Calculated properties

Q: What does r2SCAN+SOC give for triclinic RbLiTeO₃·2H₂O (P1, #1)?
A: The spin-splitting energy ΔE (VB) is 0.00 meV, the conduction-electron spin splitting is 5 meV and the conduction-band spin-splitting coefficient α is 0.22 eV Å.

Q: What does r2SCAN+SOC give for CsMgPO4 (Pnma)?
A: The spin-splitting energy ΔE (VB) is 0.00 meV, the VB spin-splitting coefficient α is 0.00 eV Å, the conduction-electron spin splitting is 0.00 meV and the conduction-band spin-splitting coefficient α is 0.00 eV Å.

Task: estimate the r2SCAN+SOC result for trigonal PbTaNbO₆ (P-31c, #163).
Answer: spin-splitting energy ΔE (VB) 0.00 meV, VB spin-splitting coefficient α 0.00 eV Å, conduction-electron spin splitting 0.00 meV and conduction-band spin-splitting coefficient α 0.00 eV Å

Q: What does r2SCAN+SOC give for rhombohedral SrPb₂Br₆ (R-3m, #166)?
A: The spin-splitting energy ΔE (VB) is 0.00 meV, the VB spin-splitting coefficient α is 0.00 eV Å, the conduction-electron spin splitting is 0.00 meV and the conduction-band spin-splitting coefficient α is 0.00 eV Å.

Task: estimate the r2SCAN+SOC result for orthorhombic NaAgSnBr₄ (Imma, #74).
Answer: spin-splitting energy ΔE (VB) 0.00 meV, VB spin-splitting coefficient α 0.00 eV Å, conduction-electron spin splitting 0.00 meV and conduction-band spin-splitting coefficient α 0.00 eV Å

Task: estimate the r2SCAN+SOC result for monoclinic Ag₃(PF₆)Br₂ (C2/m, #12).
Answer: spin-splitting energy ΔE (VB) 0.00 meV, VB spin-splitting coefficient α 0.00 eV Å, conduction-electron spin splitting 0.00 meV and conduction-band spin-splitting coefficient α 0.00 eV Å

Q: What does r2SCAN+SOC give for KYCuBr5 (C2/c)?
A: The spin-splitting energy ΔE (VB) is 0.00 meV, the VB spin-splitting coefficient α is 0.00 eV Å, the conduction-electron spin splitting is 0.00 meV and the conduction-band spin-splitting coefficient α is 0.00 eV Å.

Q: What does r2SCAN+SOC give for monoclinic Ag₄CdGe₂S₇ (Cc, #9)?
A: The spin-splitting energy ΔE (VB) is 4 meV and the conduction-electron spin splitting is 0.00 meV.

Q: What does r2SCAN+SOC give for monoclinic Tl₂Hg₃F₈ (C2/m, #12)?
A: The spin-splitting energy ΔE (VB) is 0.00 meV, the VB spin-splitting coefficient α is 0.00 eV Å, the conduction-electron spin splitting is 0.00 meV and the conduction-band spin-splitting coefficient α is 0.00 eV Å.

Task: estimate the r2SCAN+SOC result for monoclinic Na₃BN₂ (P2₁/c, #14).
Answer: spin-splitting energy ΔE (VB) 0.00 meV, VB spin-splitting coefficient α 0.00 eV Å, conduction-electron spin splitting 0.00 meV and conduction-band spin-splitting coefficient α 0.00 eV Å

Q: What does r2SCAN+SOC give for monoclinic Ba₂Hf₃O₈ (C2/m, #12)?
A: The spin-splitting energy ΔE (VB) is 0.00 meV, the VB spin-splitting coefficient α is 0.00 eV Å, the conduction-electron spin splitting is 0.00 meV and the conduction-band spin-splitting coefficient α is 0.00 eV Å.

Q: What does r2SCAN+SOC give for SrSiTeO6 (P312)?
A: The spin-splitting energy ΔE (VB) is 3 meV and the conduction-electron spin splitting is 0.00 meV.

Q: What does r2SCAN+SOC give for SrBi2Al2O7 (R32)?
A: The spin-splitting energy ΔE (VB) is 28 meV and the conduction-electron spin splitting is 33 meV.

Q: What does r2SCAN+SOC give for Rb2Sb4S7 (P21/c)?
A: The spin-splitting energy ΔE (VB) is 0.00 meV, the VB spin-splitting coefficient α is 0.00 eV Å, the conduction-electron spin splitting is 0.00 meV and the conduction-band spin-splitting coefficient α is 0.00 eV Å.

Task: estimate the r2SCAN+SOC result for orthorhombic KPaUO₆ (Imma, #74).
Answer: spin-splitting energy ΔE (VB) 0.00 meV, VB spin-splitting coefficient α 0.00 eV Å, conduction-electron spin splitting 0.00 meV and conduction-band spin-splitting coefficient α 0.00 eV Å

Q: What does r2SCAN+SOC give for C16H18FNO2 (C2)?
A: The spin-splitting energy ΔE (VB) is 0.00 meV and the conduction-electron spin splitting is 0.00 meV.